| Compound | Symmetry | System | Theory | Ionisation energy [eV] |
|---|---|---|---|---|
| (100) PbS2 surface | I4/mcm, No. 140 | slab thickness = 12.1 Å | DFT (PBEsol) | 4.71 |
| PtS4Se4Sn2Zr | - | sheet | r2SCAN+rVV10 | 6.29 |